orthorhombic Na2Pd3O4 (Immm); PBEsol; V/N 12.2 Å³/atom
tetragonal K2MnBr4 (I4/mmm); r2SCAN (remark: not the ground state); elastic stiffness c33 37.65 GPa; elastic stiffness c44 5.81 GPa; largest single-site spin moment (m_max) 4.612 μ_B; VRH Poisson's ratio 0.313; polycrystalline longitudinal sound velocity 3.132 km/s; aggregate shear-wave velocity V_S 1.633 km/s
Co2N (Pbcn); AM05; mean density of states in a window of roughly ±0.4 eV centred on E_F 1.042 states/eV per atom
HfPt7 (I4/mmm); MACE-MPA-0 (machine-learned potential); V/N 16.0 Å³/atom
tetragonal Li4ZrS4 (I-42m); PET-OMAD-S (machine-learned potential); bulk modulus B 25 GPa
trigonal GaAl4BP6 (P3m1); HSE06; calculated minimum direct band gap 1.690 eV; reciprocal of the direction-averaged inverse hole effective mass 0.365 mₑ
orthorhombic CaPdS2O (Cmcm), on the lattice of SrPdS2O; HSE06; mean density of states in a window of roughly ±0.2 eV centred on E_F 0.308 states/eV per atom
monoclinic CuBSSe (Cc), +1.6% biaxial strain in the (100) plane; HSE06; absorption edge at α = 10 μm⁻¹ 3.841 eV; 589 nm reflectivity 21.75 %; RI at 589 nm 2.748; extinction coefficient at 589 nm 0.000; RI at 193 nm 2.301; extinction coefficient at 193 nm 1.739
cubic Nb6AlPb (Pm-3); HSE03; mean density of states in a window of roughly ±0.2 eV centred on E_F 1.098 states/eV per atom
tetragonal Ir4HgGa3 (P4/mmm); r2SCAN; V/N 14.8 Å³/atom
4H-germanium; HSE06; calculated band gap 0.54 eV
tetragonal SbGaO2S (P4mm); HSE06; calculated band gap 1.80 eV